First-principles data

RbSc(SeO3)2 [P63mc] / r²SCAN / ρ_calc 3.80 g/cm3 / energy relative to the most stable decomposition products -55 meV atom⁻¹ / cohesive energy Ec 4.58 eV atom⁻¹